First-principles data

With r2SCAN, we obtain for a neutral fluorine vacancy (site 3 of 3) in ZnInF5 (zinc indium fluoride) (C2/c) (28-atom cell) a mean outward shift of the defect site's first shell of neighbours of 0.060 Å and a largest shift of a host atom of 0.230 Å.